When a Tm interstitial in CsTmS2 (R-3m, no. 166) is calculated with r2SCAN+rVV10 with HSE06 band edges, the PL band width W(300 K) for hole capture by the +2 state is 0.30 eV.